PET-OMat-S (machine-learned potential) run on SnSi4C5 in #160 finished: ΔEf = 0.06 eV per atom
DFT-PBEsol run on PdPtGeSi in Pmn21 finished: mean Pt–neighbor distance (10 nearest neighbors) = 2.697 Å
HSE06@PBE run on moganite (silica), (001) face, 3.4 Å thick finished: ionization energy = 9.73 eV; vs experiment: SiO2 (amorphous): ionisation energy = 9.4 eV
SevenNet-0 (machine-learned potential) run on intermetallic PtNiAg2Al6 in #8 finished: ΔEf = -0.43 eV per atom
DFT-PBEsol run on MgZn2O3 in I-4m2, neutral O vacancy (next to 2 Mg and 2 Zn), 30-atom cell, from the pure elements finished: energy of formation = 4.78 eV
DFT-PBEsol run on PbSb2O6-type strontium metaantimonate in #162, neutral V_O, 27 atoms per supercell finished: maximum host-atom displacement Δr_max = 0.176 Å
DFT-PBE run on rock-salt BaTe in Fm-3m, neutral H interstitial, 32-atom cell, Te-rich (remark: doubtful: it includes the strain energy of another functional's geometry) finished: energy of formation = 1.47 eV
MACE-MPA-0 (machine-learned potential) run on ZrTiN2 in R-3m, neutral Zr vacancy, 28-atom cell, from the pure elements finished: energy of formation = 2.58 eV
DFT-r2SCAN run on In5GaAl2N8 in Cm finished: lattice constant a = 22.66 Å, unit-cell edge length b = 3.372 Å, unit cell dimension c = 5.904 Å, angle between the a and c axes of the conventional cell = 104.6 degrees
optB88-vdW run on W2MoS3Se3 in #8 (remark: doubtful) finished: average electron effective mass = 0.56 m0
DFT-PBE run on L12-ordered NiPt3 (remark: not the ground state) finished: magnetic moment = 0.25 Bohr magnetons per atom
LDA (VWN) run on La2PI2 in #164, atomically thin sheet, thickness of 3 layers finished: theoretical energy gap = 0.00 eV
DFT-PBEsol run on HfSnZr2O6S2 in Fmm2, Ti substituting for Zr, 1 in 4 (remark: doubtful) finished: substitution energy E_sub = 1.22 eV
DFT-r2SCAN run on indium gallium antimonide InGa4Sb5 in #8 finished: theoretical energy of the lowest unoccupied state relative to the highest occupied state = 0.087 eV
DFT-PBE run on CsAlSO in #74 (remark: doubtful: the cell and its end members may not have kept one structure) finished: excess enthalpy over a mechanical mixture of Fd-3m CsAlO2 and Fd-3m CsAlS2 = -69.43 meV per atom
PW91 run on CsKAgSbCl6 in #216 finished: average electron effective mass = 0.35 m0